Task: estimate the SevenNet-0 (machine-learned potential) result for YLuO3 (space group P3m1, No. 156).
Answer: lowest zone-centre optic mode frequency (negative when imaginary) 110.4 cm^-1

Task: estimate the PBE+D3(BJ) result for WMoS2Se2 (space group P-6m2, No. 187).
Answer: lowest zone-centre optic mode frequency (negative when imaginary) 30.00 cm^-1